With r2SCAN meta-GGA, we obtain for ordered Hf₀.₅Zr₀.₅Ni₃ in P-6m2, No. 187 a B_0 of 195 GPa.